Computed values

Ba₂Cu₆In (space group P3̄m1), in the Ba₂Ag₆In lattice | PBEsol | reflectivity R(λ = 589 nm): 61.38 % | real part of the complex refractive index at 589 nm: 1.962 | extinction coefficient κ (λ = 589 nm): 3.398 | real part of the complex refractive index at 193 nm: 0.799 | extinction coefficient κ (λ = 193 nm): 1.326
wurtzite-stannite Cu₂ZnGeSe₄ | PBEsol | reflectivity R(λ = 589 nm): 31.14 % | real part of the complex refractive index at 589 nm: 3.284 | extinction coefficient κ (λ = 589 nm): 0.852 | real part of the complex refractive index at 193 nm: 1.861 | extinction coefficient κ (λ = 193 nm): 2.141
Mg3Y3PtCuAl (space group P-6) | LDA | reflectivity R(λ = 589 nm): 61.70 % | real part of the complex refractive index at 589 nm: 2.229 | extinction coefficient κ (λ = 589 nm): 3.586 | real part of the complex refractive index at 193 nm: 0.901 | extinction coefficient κ (λ = 193 nm): 1.952
Ti₂Co₄ZnAl (space group P4/mmm) | PBEsol | reflectivity R(λ = 589 nm): 55.86 % | real part of the complex refractive index at 589 nm: 4.778 | extinction coefficient κ (λ = 589 nm): 3.148 | real part of the complex refractive index at 193 nm: 1.300 | extinction coefficient κ (λ = 193 nm): 1.977
TiMoNiAl5 (space group Pmm2) | r2SCAN-L | reflectivity R(λ = 589 nm): 46.81 % | real part of the complex refractive index at 589 nm: 3.345 | extinction coefficient κ (λ = 589 nm): 2.506 | real part of the complex refractive index at 193 nm: 1.434 | extinction coefficient κ (λ = 193 nm): 3.038
rhombohedral graphite (C) (space group R3̄m), +1% strain along [112̄0], no Poisson relaxation | rev-vdW-DF2 | reflectivity R(λ = 589 nm): 28.22 % | real part of the complex refractive index at 589 nm: 2.578 | extinction coefficient κ (λ = 589 nm): 1.250 | real part of the complex refractive index at 193 nm: 0.961 | extinction coefficient κ (λ = 193 nm): 0.400 [experiment: unstrained C (diamond, Fd-3m): refractive index 2.42 (at 514.5 nm)]
Lu2Mo2C3 (space group C2/m), -1.5% biaxial strain in the (001) plane | r2SCAN | reflectivity R(λ = 589 nm): 44.42 % | real part of the complex refractive index at 589 nm: 3.119 | extinction coefficient κ (λ = 589 nm): 2.341 | real part of the complex refractive index at 193 nm: 2.111 | extinction coefficient κ (λ = 193 nm): 2.053
Mo₂FeB₂ (space group P4/mbm), (110)-plane biaxial strain: +2.4% | r2SCAN | reflectivity R(λ = 589 nm): 55.93 % | real part of the complex refractive index at 589 nm: 3.348 | real part of the complex refractive index at 193 nm: 1.845
Mn2Au5 (space group C2/m), spins alternating (010) planes | r2SCAN | reflectivity R(λ = 589 nm): 59.43 % | real part of the complex refractive index at 589 nm: 2.250 | extinction coefficient κ (λ = 589 nm): 3.409 | real part of the complex refractive index at 193 nm: 1.184 | extinction coefficient κ (λ = 193 nm): 1.566
WCo3Al2 (space group P4/mmm) | LDA | reflectivity R(λ = 589 nm): 56.77 % | real part of the complex refractive index at 589 nm: 3.273 | extinction coefficient κ (λ = 589 nm): 3.467 | real part of the complex refractive index at 193 nm: 1.648 | extinction coefficient κ (λ = 193 nm): 2.371
TaCoSi (space group P4/nmm) | TASK | reflectivity R(λ = 589 nm): 48.11 % | real part of the complex refractive index at 589 nm: 4.078 | extinction coefficient κ (λ = 589 nm): 2.377 | real part of the complex refractive index at 193 nm: 1.542 | extinction coefficient κ (λ = 193 nm): 2.952
ZrPd₅Ag₂ (space group I4/mmm) | PBEsol | reflectivity R(λ = 589 nm): 61.68 % | real part of the complex refractive index at 589 nm: 3.915 | extinction coefficient κ (λ = 589 nm): 4.088 | extinction coefficient κ (λ = 193 nm): 1.840
CdGa₂HfO₆ (space group P6̄m2) | r2SCAN+rVV10 | reflectivity R(λ = 589 nm): 11.07 % | real part of the complex refractive index at 589 nm: 1.982 | extinction coefficient κ (λ = 589 nm): 0.152 | real part of the complex refractive index at 193 nm: 2.132 | extinction coefficient κ (λ = 193 nm): 0.875
MoCuAl₂ (space group P4/mmm), (100)-plane biaxial strain: +1.2% | r2SCAN | reflectivity R(λ = 589 nm): 44.59 % | real part of the complex refractive index at 589 nm: 3.171 | extinction coefficient κ (λ = 589 nm): 2.343 | real part of the complex refractive index at 193 nm: 2.082 | extinction coefficient κ (λ = 193 nm): 2.585
Pt₄Ag₃Sn (space group I4/mmm), (110)-plane biaxial strain: +1.2% | PBEsol | reflectivity R(λ = 589 nm): 57.50 % | real part of the complex refractive index at 589 nm: 2.627 | extinction coefficient κ (λ = 589 nm): 3.401 | real part of the complex refractive index at 193 nm: 1.556 | extinction coefficient κ (λ = 193 nm): 1.679
Sn₄ZnSe₅ (space group I4) | PBEsol | reflectivity R(λ = 589 nm): 60.76 % | real part of the complex refractive index at 589 nm: 4.882 | extinction coefficient κ (λ = 589 nm): 3.895 | real part of the complex refractive index at 193 nm: 1.319 | extinction coefficient κ (λ = 193 nm): 2.014
W2Pt2S3Se5 (space group Pm) | TM | reflectivity R(λ = 589 nm): 43.64 % | real part of the complex refractive index at 589 nm: 3.958 | extinction coefficient κ (λ = 589 nm): 1.873 | real part of the complex refractive index at 193 nm: 2.041 | extinction coefficient κ (λ = 193 nm): 1.878
La₅As₄Bi (space group I4/mmm), -3% uniaxial deformation along [110] | v2-sregTM | reflectivity R(λ = 589 nm): 33.94 % | real part of the complex refractive index at 589 nm: 3.092 | extinction coefficient κ (λ = 589 nm): 1.407 | extinction coefficient κ (λ = 193 nm): 2.136
α-WO₃ (space group P4/ncc), +1.5% strain along [001], no Poisson relaxation | r2SCAN (remark: doubtful) | reflectivity R(λ = 589 nm): 24.84 % | extinction coefficient κ (λ = 589 nm): 0.152
Cu₂Bi₂O₇ (space group C2/m) | r2SCAN | reflectivity R(λ = 589 nm): 27.65 % | real part of the complex refractive index at 589 nm: 2.547 | extinction coefficient κ (λ = 589 nm): 1.225 | real part of the complex refractive index at 193 nm: 1.775 | extinction coefficient κ (λ = 193 nm): 0.603
MnSe (space group P-3m1), +1% biaxial strain in the (0001) plane | HSE06+BSE | reflectivity R(λ = 589 nm): 20.82 % | real part of the complex refractive index at 589 nm: 2.678 [experiment: unstrained MnSe (Fm-3m): refractive index 2.83 (long-wavelength limit, n infinity)]
Pd₅PbAs (space group P4/mmm) | OFR2 | reflectivity R(λ = 589 nm): 62.54 % | real part of the complex refractive index at 589 nm: 2.686 | extinction coefficient κ (λ = 589 nm): 3.885 | real part of the complex refractive index at 193 nm: 1.547 | extinction coefficient κ (λ = 193 nm): 1.828
LaNi4In (space group Cmmm) | PBEsol | reflectivity R(λ = 589 nm): 62.93 % | real part of the complex refractive index at 589 nm: 2.263 | extinction coefficient κ (λ = 589 nm): 3.711 | real part of the complex refractive index at 193 nm: 1.201 | extinction coefficient κ (λ = 193 nm): 1.594
Mg₂Zr₂CoPdIn₂ (space group P4̄m2) | PBEsol | reflectivity R(λ = 589 nm): 52.42 % | real part of the complex refractive index at 589 nm: 3.136 | extinction coefficient κ (λ = 589 nm): 3.042 | real part of the complex refractive index at 193 nm: 1.350 | extinction coefficient κ (λ = 193 nm): 2.342
Ni₇SiAs₂ (space group I4/mmm) | PBEsol | reflectivity R(λ = 589 nm): 63.98 % | real part of the complex refractive index at 589 nm: 2.152 | extinction coefficient κ (λ = 589 nm): 3.736 | real part of the complex refractive index at 193 nm: 1.666 | extinction coefficient κ (λ = 193 nm): 1.811
Ir₃Al (space group I4/mcm) | r2SCAN | reflectivity R(λ = 589 nm): 57.20 % | real part of the complex refractive index at 589 nm: 3.796 | extinction coefficient κ (λ = 589 nm): 3.532 | real part of the complex refractive index at 193 nm: 1.674 | extinction coefficient κ (λ = 193 nm): 1.846
In₄S₄SeTe (space group C2/m) | PBEsol | reflectivity R(λ = 589 nm): 45.31 % | real part of the complex refractive index at 589 nm: 2.891 | extinction coefficient κ (λ = 589 nm): 2.450 | real part of the complex refractive index at 193 nm: 1.252 | extinction coefficient κ (λ = 193 nm): 1.979
TaCoNi₂ (space group Amm2), +3% equibiaxial strain in (001), other strain components zero | r2SCAN | reflectivity R(λ = 589 nm): 61.49 % | real part of the complex refractive index at 589 nm: 4.725 | extinction coefficient κ (λ = 589 nm): 4.038 | real part of the complex refractive index at 193 nm: 1.115 | extinction coefficient κ (λ = 193 nm): 2.361
Mg₄IrPtAl₂ (space group P6̄m2), at 4 GPa | mBEEF | reflectivity R(λ = 589 nm): 51.83 % | real part of the complex refractive index at 589 nm: 3.193 | extinction coefficient κ (λ = 589 nm): 2.989 | real part of the complex refractive index at 193 nm: 1.305 | extinction coefficient κ (λ = 193 nm): 1.767
Sr₃GeO (space group Pnma), at 6 GPa | PBEsol | reflectivity R(λ = 589 nm): 42.42 % | real part of the complex refractive index at 589 nm: 3.666 | real part of the complex refractive index at 193 nm: 1.192 | extinction coefficient κ (λ = 193 nm): 1.227
Tl₂RbAsF₆ (space group Fm3̄m), in the Cs₂RbAsF₆ lattice | GW (G₀W₀@PBEsol) | reflectivity R(λ = 589 nm): 6.288 % | real part of the complex refractive index at 589 nm: 1.669 | extinction coefficient κ (λ = 589 nm): 0.000 | real part of the complex refractive index at 193 nm: 2.023 | extinction coefficient κ (λ = 193 nm): 0.056
CaRhN (space group P42/mmc) | TPSS (remark: doubtful) | reflectivity R(λ = 589 nm): 53.42 % | real part of the complex refractive index at 589 nm: 1.306 | extinction coefficient κ (λ = 589 nm): 2.428